Si on Hf's site next to a vacancy of O in monoclinic HfO2 in P21/c (on the O site with 3 Hf neighbours at a mean 2.08 Å, net spin 0 μB at charge -2 and 1 μB at charge -3, in a metastable form at charge -2) was studied in HISS (remark: it has rearranged away from the named sites; one charge is never the lowest (negative U); such values missed their lab check), where its vertical photoionisation energy for electron release from charge state -3 equals 2.23 eV.
A Zn substitutional on In neighboring an In monovacancy (Zn_{In}–V_{In}) in bixbyite In₂O₃ in #206 (6-fold O-coordinated In site (mean distance 2.18 Å) and 6-fold O-coordinated In site (mean distance 2.19 Å), total magnetic moment 4 μB for q = +2 and 3 μB for q = +1) was studied in DD-r2SCAN (remark: the same atoms are lower as another defect; the spin is unsure; the host also self-traps holes; such values missed their lab check), where its optical ionization energy (vertical) for hole detrapping from charge +2 equals 2.16 eV.